Simulation summary

Formula, Space group, System, Functional, Surface energy [J/m2]
(1 0 0) tetragonal Bi2HgSn2 surface, P4/mbm, 8.6 Å film, PBEsol, 0.33